Simulation summary

The (103) surface of Sc3As2S in Immm, no. 71 was studied in r2SCAN, where its workfunction equals 3.4 eV.
kesterite-type Cu2MgSnSe4 was studied in r2SCAN+rVV10, where its formation enthalpy equals -0.6 eV per atom.
The (0001) surface of Hf2Fe3Si in P6_3/mmc, no. 194 was studied in r2SCAN, where its workfunction equals 3.7 eV.
Y3HgTe2 in Immm, no. 71 was studied in r2SCAN+rVV10, where its bulk modulus B0 equals 65 GPa.
Within RPBE, the (001) surface of ZrCo2Si2 in I4/mmm, no. 139 is found to have an E_ads(H) from RPBE of -0.35 eV, an E_ads(N) from RPBE of -1.35 eV and a RPBE adsorption energy of H relative to that of N of 0.993 eV.
Within r2SCAN+rVV10, LaAsS in Pnma, no. 62 is found to have a density ρ of 5.68 g cm⁻³, an energy above the convex hull of competing phases of -103 meV atom⁻¹ and an atomisation energy per atom of 5.39 eV per atom.
Within HSE06, LiSi2N3 in Cmc2_1, no. 36 is found to have a theoretical Eg (direct) of 6.98 eV.
Cd2Si2SbAs3 in C2, no. 5 was studied in r2SCAN+rVV10, where its formation enthalpy equals -0.1 eV per atom.
Within r2SCAN+rVV10, Ga4BiAs3 in P-43m, no. 215 is found to have an elastic shear modulus of 39 GPa and a Young modulus of 98 GPa.
Ni7MnS16 in R-3, no. 148 was studied in r2SCAN, where its formation enthalpy equals -0.5 eV per atom.
Within r2SCAN+rVV10, RbPr2Te3 in P-3m1, no. 164 is found to have a formation enthalpy of -1.7 eV per atom.
Within a search for surface states (r2SCAN+rVV10), Zn8Te7Se in F-43m, no. 216 is found to have a theoretical extension of empty surface states into the gap from the conduction band edge of 0.00 eV, a theoretical energy by which filled surface states extend into the bandgap of 0.00 eV and a theoretical combined extension of occupied and unoccupied surface states into the gap of 0.00 eV.
Within r2SCAN, SmTiGe in P4/nmm, no. 129 is found to have an elongation of the crystal's equilibrium form of 1, a particle flatness (Wulff model) of 1.88, a fraction of the Wulff shape covered by the predominant {hkl} family of 44.5 %, an area-averaged γ of the equilibrium crystal shape (ECS) of 1.04 J m-2, an energy of formation of a 5 nm nanocrystal of -0.576 eV per atom and an equilibrium morphology sphericity of 0.85.
Within a hydrogen-like model (on r2SCAN's band mass), interstitial Mg in wurtzite ZnO in P63mc (remark: a hydrogen-like estimate) is found to have a donor ionisation energy (EC − ED) of 0.03 eV and an ionisation energy of the defect's deepest level with respect to the closer band edge of 0.13 eV.
Zn3CoFe8O16 in P-4m2, no. 115 was studied in r2SCAN+U, where its density ρ equals 5.27 g cm⁻³ and its energy above the convex hull of competing phases equals 3 meV atom⁻¹.
A cadmium vacancy in Cd2OS in I-42d, no. 122 was studied in a hydrogen-like model (on r2SCAN's band mass) (remark: a hydrogen-like estimate), where its distance of the deepest charge transition level from the closer band edge, calculated with HSE06 equals 0.24 eV.
CeCu3Al2 in Cmmm, no. 65 was studied in r2SCAN, where its density ρ equals 6.53 g cm⁻³, its energy above the convex hull of competing phases equals -9 meV atom⁻¹, its atomisation energy per atom equals 4.20 eV per atom and its density of states at the Fermi energy equals 0.63 per eV per atom.
Mg as a dilute alloying solute in 211 MAX phase Zr2AlC was studied in r2SCAN, where its E_sol(Mg_Al) at the solubility limit equals 0.38 eV and its change in supercell volume on replacing one aluminum atom with magnesium equals 5.1 Å^3.
Oxygen at an interstitial site in SrLaGa4 in P6/mmm, no. 191 was studied in r2SCAN, where its E_bind (single O interstitial) equals 3.50 eV, its relaxation volume Ω_rel of an interstitial oxygen atom equals 5.6 Å^3 and its change in total magnetic moment of the cell on adding one O atom equals 0.00 μ_B.
Within r2SCAN+rVV10, Zn2GeSe4 in I-42m, no. 121 is found to have a density ρ of 5.14 g cm⁻³, an energy above the convex hull of competing phases of 5 meV atom⁻¹ and an atomisation energy per atom of 3.20 eV per atom.
The (110) surface of Al2Te2Se in Imm2, no. 44 was studied in the study of adsorption in HSE06 (starting from r2SCAN+rVV10's structures), where its ΔE_ads(CO) at the HSE06 level equals -0.52 eV.
Within r2SCAN, Au2AsP2 in C2/m, no. 12 is found to have a bulk modulus B0 of 89 GPa.
Within r2SCAN+rVV10, MgRh6SiP3 in P-6m2 is found to have a mean atomic volume of 14 Å3/atom.
The (001) surface of Sc5HfN4 in C2/m, no. 12 was studied in PBEsol, where its surface formation energy equals 1.8 J m-2.
Within r2SCAN, Ba2Cu2ThTe5 in C2/m, no. 12 (remark: another defect is cheaper) is found to have a formation energy of the most stable exchange antisite pair of 1.33 eV.
Within r2SCAN+rVV10, from the elastic constants, B1 YBi is found to have a vL (polycrystal) of 3.73 km/s, a S-wave velocity VS of the polycrystalline aggregate of 2.17 km/s and a Debye characteristic temperature from elastic data of 223 K.
Li2MnF4 in C2/c, no. 15 was studied in r2SCAN+U, where its elastic shear modulus equals 16 GPa and its Young modulus equals 43 GPa.
Within r2SCAN, a neutral nitrogen vacancy in Ti5Sb3N in P6_3/mcm, no. 193 is found to have a total magnetic moment change ΔM upon vacancy formation of 0.00 μ_B.
Within r2SCAN, Ru2Pt3 in I4/mmm, no. 139 is found to have a density ρ of 17.96 g cm⁻³, an energy above the convex hull of competing phases of -2 meV atom⁻¹, an atomisation energy per atom of 5.96 eV per atom and a density of states at the Fermi energy of 0.98 per eV per atom.
Within HSE06, MnPt2Se6 in C2/m is found to have a theoretical energy gap of 0.4 eV.
spinel Y2CdSe4 was studied in r2SCAN, where its formation enthalpy equals -1.8 eV per atom.
Within r2SCAN+rVV10, PdGeTe4 in P2/m, no. 10 is found to have a sliding energy barrier of 9.35 meV/Å^2 and an energy barrier for interlayer sliding at the more resistant gap if two exist of 9.35 meV/Å^2.